{"formula": "In2Au3Sn2", "sg": "C2/m", "case": "on the lattice of In2Cu3Sn2", "xc": "WC", "average DOS within approximately ±0.2 eV of the Fermi level [states/eV per atom]": 0.343}
{"formula": "Al2 Nb1 Ru4 Ti1", "sg": "#166", "case": "under biaxial strain of -1% in the (0001) plane", "xc": "PBE", "average DOS within approximately ±0.2 eV of the Fermi level [states/eV per atom]": 0.556, "strain energy [meV per atom]": 3.413, "half-trace of the in-plane stress tensor (compression negative) [GPa]": -3.902}
{"formula": "Al1 Cu1", "sg": "#187", "case": "[1-100] axis strained uniaxially by +1%", "xc": "PBEsol", "average DOS within approximately ±0.2 eV of the Fermi level [states/eV per atom]": 0.245, "⟨vF⟩ [10⁵ m/s]": 8.322, "strain energy [meV per atom]": 0.893, "stress along the uniaxial loading direction (positive for tension) [GPa]": 1.193}
{"formula": "A15 Ta3Si", "sg": "#223", "case": "[110] axis strained uniaxially by -1.5%", "xc": "PBE", "average DOS within approximately ±0.2 eV of the Fermi level [states/eV per atom]": 1.061, "strain energy [meV per atom]": 2.233, "stress along the uniaxial loading direction (positive for tension) [GPa]": -2.946}
{"formula": "Ag4 Cd2 In1 Sn1", "sg": "#166", "xc": "LDA", "average DOS within approximately ±0.2 eV of the Fermi level [states/eV per atom]": 0.267}
{"formula": "bcc In", "xc": "PBE+SOC", "average DOS within approximately ±0.2 eV of the Fermi level [states/eV per atom]": 0.488, "⟨vF⟩ [10⁵ m/s]": 14.04}
{"formula": "Bi1 In2 P1", "sg": "#156", "xc": "PBE", "average DOS within approximately ±0.2 eV of the Fermi level [states/eV per atom]": 0.140, "⟨vF⟩ [10⁵ m/s]": 3.305}
{"formula": "GePbCSn", "sg": "P3m1", "xc": "r2SCAN", "average DOS within approximately ±0.2 eV of the Fermi level [states/eV per atom]": 0.481, "⟨vF⟩ [10⁵ m/s]": 6.863}